| formula | space group | functional | remark | total magnetic moment per atom [μB per atom] |
|---|---|---|---|---|
| ReMo5AsTe7 | P1, triclinic | DFT (r2SCAN) | - | 0.00 |
| Y5NbWO12 | C2 | DFT (r2SCAN) | - | 0.00 |
| InSeO5H | P-1, triclinic | HSE06+D3 | - | 0.00 |
| vanadium pentoxide | P63/m, hexagonal | r2SCAN+D4 | - | 0.00 |
| Cu6TeS2 | P1, triclinic | r2SCAN+rVV10 | - | 0.00 |
| indium sulfide | Pbcn, orthorhombic | DFT (PBEsol) | - | 0.00 |
| Ta7TeS13 | R3, rhombohedral | r2SCAN+rVV10 | the magnetic order is undecided | 0.22 |
| Cu6Hf16Y2La2Ca8BaTe12Se | P4/mmm, tetragonal | DFT (r2SCAN) | - | 0.00 |